DFT results

Crystal	Space group	System	Theory	Remark	Formation energy [eV]
WMo3N2	P-4m2	neutral N vacancy (next to 2 Mo and 4 W), 24-atom cell, from the pure elements	r²SCAN	-	0.54
Mg$_{2}$CaAsSb	P3m1	neutral $\mathrm{Va_{Mg}}$ (4-fold site), 45-atom cell, from the pure elements	PBEsol	doubtful	2.35
Zn$_{8}$Ca$_{3}$Sr	P3m1	neutral $\mathrm{Va_{Zn}}$ (site 1 of 4), 36-atom cell, from the pure elements	HSE06	doubtful: it includes the strain energy of another functional's geometry	1.54
hexagonal LaBr$_{3}$	P6$_{3}$/m	neutral $\mathrm{O_{i}}$, 24-atom cell, Br-rich	r²SCAN+rVV10	doubtful: it includes the strain energy of another functional's geometry	0.19
V$_{7}$Ge	I4/mmm	neutral $\mathrm{Ge_{V}}$ (site 2 of 3), 32-atom cell, Ge-rich	r²SCAN	-	-1.67
Ta$_{2}$WV$_{2}$C$_{5}$	R3m	neutral $\mathrm{W_{Ta}}$ (site 1 of 2), 40-atom cell, from the pure elements	HSE06	doubtful: it includes the strain energy of another functional's geometry	1.74
Ga$_{10}$NiCe$_{2}$	I4/mmm	neutral $\mathrm{Ga_{i}}$, 26-atom cell, from the pure elements	r²SCAN	doubtful: the cells may be in different spin or electronic states, so their differences needn't come from the stated change	1.82
W$_{3}$Ta$_{5}$	P4/mmm	neutral $\mathrm{W_{Ta}}$ (site 2 of 3), 32-atom cell, Ta-rich	r²SCAN	-	0.10